Task: estimate the ωB97M-V//ωB97X-D3(BJ) result for the splitting of GeCl(g) into atomic germanium and atomic chlorine (remark: not checked against measurements; an atom's spin-orbit lowering may be too small).
Answer: bond dissociation energy at 0 K 4.07 eV